Simulation summary

compound	space group	case	method	remark	result
In6P2As3Sb	C2	Se substituting for P (site 1 of 2), 1 in 6	DFT-PBEsol	-	calculated energy gap between occupied and unoccupied states 0.000 eV
Ru3Pt2Ag	Cm	(010) surface, 8.1 Å film	PET-OMat-S (machine-learned potential)	-	surface energy per unit area 2.10 J m⁻²
CrMnAs	P4/nmm	Mg substituting for Mn, 1 in 8	hybrid DFT (HSE06)	doubtful: it includes the strain energy of another functional's geometry	energy of substitution -1.60 eV
VHf6Sb2	#157	neutral C interstitial, 27-atom cell, from the pure elements	DFT (r2SCAN)	-	ΔEf -1.08 eV
NiRh2Cs2S4	-	(110)-oriented film, about 8 Å thick (on the ordered crystal's own axes), with Te for the outermost S	DFT-PBEsol	-	density of states N(E) averaged over approximately EF ± 0.2 eV 0.842 states/eV per atom; maximum spin magnetic moment on a single atom 0.465 Bohr magnetons
Cd3Zn2SeTe4	F222	Sb substituting for Te (next to 2 Cd and 2 Zn), 1 in 12	hybrid DFT (HSE06)	-	calculated largest gap near EF 1.288 eV; calculated energy gap between occupied and unoccupied states 0.000 eV
Sn2PdRuTa2	#122	-	DFT (r2SCAN)	-	bulk modulus K 171 GPa
Hf2GaC	R3m	neutral Ga-on-C antisite, 28-atom cell	hybrid DFT (HSE06)	-	density of states N(E) averaged over approximately EF ± 0.4 eV 0.311 states/eV per atom
SiO2	#72	-	DFT-PBEsol	-	median ħω of optical transitions 12.74 eV
AmRbO2F2	#166	(11-20)-oriented surface, 8.5 Å film	DFT-PBEsol	-	nearest-neighbor distance averaged over all atoms 2.156 Å; slab thickness between the outermost nuclei 6.802 Å; minimum atomic pair distance r_min 1.816 Å
Zr2Nb3Fe	R-3m	-	DFT (LDA)	-	density of states N(E) averaged over approximately EF ± 0.4 eV 0.968 states/eV per atom
Zn6Ni5Ir	#65	(010)-oriented surface, 6.1 Å film	DFT (r2SCAN)	-	nearest-neighbor distance averaged over all atoms 2.443 Å; slab thickness between the outermost nuclei 4.268 Å; minimum atomic pair distance r_min 2.386 Å